Simulation summary

MnSr5N5 (C2/m) by r2SCAN → K/G 1.86, longitudinal wave velocity 4.53 km/s, transverse sound velocity 2.53 km/s, average elastic wave velocity v_m 2.82 km/s, Debye temperature (Θ_D) 304 K, κ_L,min 0.70 W/(m K)
Cu3LaP2 (C2/m) by r2SCAN (remark: metallic, and in good metals electrons carry most of the heat) → K/G 2.46, longitudinal wave velocity 4.56 km/s, transverse sound velocity 2.34 km/s, average elastic wave velocity v_m 2.62 km/s, Debye temperature (Θ_D) 307 K, κ_L,min 0.80 W/(m K)
CuBa2O2Cl (R-3m) by r2SCAN → K/G 3.03, longitudinal wave velocity 3.89 km/s, transverse sound velocity 1.86 km/s, average elastic wave velocity v_m 2.09 km/s, Debye temperature (Θ_D) 213 K, κ_L,min 0.49 W/(m K)
Sr3PdIn3Ge2 (P-62m) by r2SCAN (remark: metallic, and in good metals electrons carry most of the heat) → K/G 1.51, longitudinal wave velocity 3.95 km/s, transverse sound velocity 2.34 km/s, average elastic wave velocity v_m 2.60 km/s, Debye temperature (Θ_D) 262 K, κ_L,min 0.55 W/(m K)